First-principles data

Crystal  Space group  System  Functional  Remark  Result  expt.
V6CN  P-1  -  r²SCAN  -  volume per atom 11.5 A^3/atom  -
Zr2N2Se  P-3m1, #164  -  QSGW with the vertex  -  Eg (QSGW with vertex corrections) 1.45 eV; vertex-corrected QSGW direct band gap 2.71 eV  -
CsBa7Sc4Nb4O24  P-43m  -  r²SCAN  -  ρ 5.98 g/cc; energy relative to competing phases 38 meV per atom; cohesive energy Ec 6.41 eV per atom; DOS at EF 0.38 per eV per atom  -
Cs7Pt4AuBr8Cl16  Cmm2, #35  -  HSEsol  -  volume per atom 31.7 A^3/atom  -
NaAlSnP2  R3m, #160  -  HSE  -  calculated lowest direct bandgap 2.32 eV  -
Sr2BeS3  Pnma, #62  vanadium on the Sr site  r²SCAN, against HSE06's band edges  -  donor CTL below the CB minimum 1.97 eV; acceptor charge transition level referenced to the VBM 3.04 eV; V defect level depth (deepest level) 1.32 eV  -
YNiAl4  Cmcm, #63  elements: metals  r²SCAN  -  formation energy E_f of the most favorable swap defect between two different elements 1.72 eV  -
BaTa2Se4  Pbcm, #57  -  r²SCAN+rVV10  -  ρ 7.81 g/cc; energy relative to competing phases 32 meV per atom; cohesive energy Ec 5.56 eV per atom  -
ordered AlAs0.0625P0.9375  P2/m, #10  -  r²SCAN  -  volume per atom 20.8 A^3/atom  -
TiPt6Sn  P4/mmm, #123  -  r²SCAN  -  bulk elastic modulus 236 GPa  -
LiCaAlP2  P2/m  -  r²SCAN  -  volume per atom 19.3 A^3/atom  -
PbCdS2  R-3m  -  r²SCAN  -  clamped-ion permittivity ε∞ computed with the r2SCAN functional 10.44  -
Sc2Ta2W3Re2  I4/mmm, #139  -  r²SCAN+rVV10  -  modulus of rigidity (G) 98 GPa; elastic modulus 248 GPa  -
SnGe2S5  P41212  -  r²SCAN+rVV10  -  calculated bandgap energy 2.12 eV  -
RbTaSe2  P63/mmc, #194  -  r²SCAN+rVV10  -  volume per atom 23.4 A^3/atom  -
SrZr4N6  Cmcm  -  HSE  -  calculated lowest direct bandgap 1.42 eV; calculated Eg (with SOC) 1.42 eV  -
Zn7Ge(SH)8Cl8  P1  gap: HSE06  the Bethe-Salpeter equation (on r²SCAN's bands, from HSE06's gap)  -  E_opt (lowest bright exciton, band gap from HSE06) 3.32 eV  -
CsPd6Te2  P4/mmm, #123  -  r²SCAN  -  bulk elastic modulus 47 GPa  -
Ca2Sb  I4/mmm, #139  -  r²SCAN+rVV10  -  ρ 3.59 g/cc; energy relative to competing phases -3 meV per atom; cohesive energy Ec 3.47 eV per atom  Ca2Sb (I4mm): density 3.65 g/cm³ (single crystal)
Rb5K2Ag8V5O20  C2, #5  -  r²SCAN+rVV10, without spin-orbit coupling, averaged at 300 K, over all directions  -  direction-averaged hole mass 2.24 m₀  -
ThGeS4(100) surface  I41/a, #88  -  r²SCAN+rVV10  -  surface formation energy 0.61 J m⁻²  -
Ti4CuAu3(010) surface  Pmm2, #25  -  r²SCAN  -  surface formation energy 1.63 J m⁻²  -
Mo2Tc2C3(31-1) surface  C2/m, #12  -  r²SCAN  -  work function 4.33 eV  -
W2CoGa  P4/nmm, #129  -  r²SCAN  the magnetic order is undecided  magnetic moment 0.54 μ_B/atom  -